{"compound": "Tl5AsBr8", "space_group": "F-43m", "method": "r2SCAN+rVV10", "number of electrons in occupied 6s states per Tl atom": 1.9, "barycentre of the filled part of the Tl 6s band referenced to the valence band edge Ev [eV]": -3.81, "number of electrons in occupied 6p states per Tl atom": 0.8, "number of electrons in occupied 4s states per As atom": 2.0, "barycentre of the filled part of the As 4s band referenced to the valence band edge Ev [eV]": -10.33, "number of electrons in occupied 4p states per As atom": 2.4}
{"compound": "Y4GeSe3", "space_group": "No. 139", "method": "r2SCAN", "plasma frequency [eV]": 4.36, "RMS Fermi velocity [×10⁵ m/s]": 7.31, "resistivity–mean free path product (ρλ) [×10⁻¹⁶ Ω m²]": 19.4, "minimum unscreened plasma frequency [eV]": 3.85, "maximum plasma energy ħω_p [eV]": 4.60, "ρλ product along the best axis [×10⁻¹⁶ Ω m²]": 17.8}
{"compound": "scandium manganese carbide ScMnC", "space_group": "No. 12", "method": "r2SCAN", "⟨q_Bader⟩(Sc) [e]": 1.54, "⟨q_Bader⟩(Mn) [e]": 0.22, "⟨q_Bader⟩(C) [e]": -1.75}
{"compound": "nickel scandium titanium oxide NiSc2TiO6", "space_group": "No. 146", "method": "r2SCAN+U", "single-crystal elastic constant C11 [GPa]": 327, "single-crystal elastic constant C12 [GPa]": 165, "single-crystal elastic constant C13 [GPa]": 119, "single-crystal elastic constant C33 [GPa]": 260, "single-crystal elastic constant C44 [GPa]": 87.0, "single-crystal elastic constant C14 [GPa]": 7.0}
{"compound": "V8Fe intermetallic", "space_group": "No. 139", "method": "r2SCAN", "reflectivity for light of wavelength 450 nm [%]": 53, "reflectivity for light of wavelength 550 nm [%]": 56, "reflectivity for light of wavelength 633 nm [%]": 58, "reflectivity for light of wavelength 650 nm [%]": 59}
{"compound": "YbCuBi intermetallic", "space_group": "No. 194", "method": "r2SCAN", "number of electrons in occupied 5d states per Yb atom": 1.8, "number of electrons in occupied 4f states per Yb atom": 13.9, "DOS-weighted average of E − EF over occupied Yb 4f states [eV]": -0.30, "number of electrons in occupied 3d states per Cu atom": 9.8, "DOS-weighted average of E − EF over occupied Cu 3d states [eV]": -3.45, "number of electrons in occupied 6s states per Bi atom": 1.5}
{"compound": "potassium copper selenide KCuSe", "space_group": "No. 194", "method": "r2SCAN", "shear modulus [GPa]": 25.4, "Young's modulus [GPa]": 62.8, "Poisson's ratio σ": 0.24, "crystal density [g/cm^3]": 4.18, "bulk modulus B [GPa]": 36.2, "elastic anisotropy (universal index)": 0.85}
{"compound": "potassium thorium oxide K2ThO3", "space_group": "No. 12", "method": "r2SCAN", "conduction-band effective mass along b [m_0]": 0.54, "electron effective mass perpendicular to that direction [m_0]": 0.51}
{"compound": "potassium lithium plutonium chloride KLiPu2Cl8", "space_group": "No. 10", "method": "HSE06", "theoretical band-gap energy [eV]": 3.65}
{"compound": "CaNpO2(SeO3)2", "space_group": "P-1", "method": "r2SCAN shifted to the HSE06 gap", "photon energy hν at the 1 per micron onset of direct absorption [eV]": 3.58, "theoretical onset–gap separation (E_onset − E_gap) [eV]": 0.48, "photon energy hν at the 10 per micron onset of direct absorption [eV]": 4.21, "coefficient of direct absorption for 589 nm light [per μm]": 0.00, "limiting efficiency of a 0.5-micrometre-thick solar cell based on the direct absorption spectrum [%]": 1.0}
{"compound": "Zr7Pd3 intermetallic", "space_group": "No. 186", "method": "r2SCAN", "real relative permittivity (n² − k²) at 633 nm": -4.6, "imaginary part of the dielectric constant at a wavelength of 633 nm": 21}
{"compound": "GeB4O7", "space_group": "No. 31", "method": "HSE06", "theoretical band-gap energy [eV]": 5.61}
{"compound": "Ti2Fe2Ir2ZnAl", "space_group": "P-4m2", "method": "r2SCAN", "Vzz at the Al nucleus [×10²¹ V/m²]": -0.33, "electric field gradient asymmetry η at the aluminum nucleus": 0.59, "magnitude of CQ(Al) [MHz]": 1.16, "frequency of the uppermost Al NQR line [MHz]": 0.327}
{"compound": "Rh6Zn5Sn", "space_group": "Cmmm", "method": "r2SCAN", "single-crystal elastic constant C11 [GPa]": 324, "single-crystal elastic constant C12 [GPa]": 106, "single-crystal elastic constant C13 [GPa]": 153, "single-crystal elastic constant C22 [GPa]": 321, "single-crystal elastic constant C23 [GPa]": 153, "single-crystal elastic constant C33 [GPa]": 279}
{"compound": "lanthanum iron iridium silicide LaFeIrSi2", "space_group": "No. 119", "method": "HSE06", "theoretical band-gap energy [eV]": 0.00}
{"compound": "antiperovskite Co3InN", "method": "r2SCAN", "absorptive part of the interband relative permittivity at 0.5 eV": 26, "absorptive part of the interband relative permittivity at 0.75 eV": 13, "absorptive part of the interband relative permittivity at 1 eV": 12, "absorptive part of the interband relative permittivity at 1.25 eV": 26, "absorptive part of the interband relative permittivity at 1.5 eV": 24, "absorptive part of the interband relative permittivity at 2 eV": 19}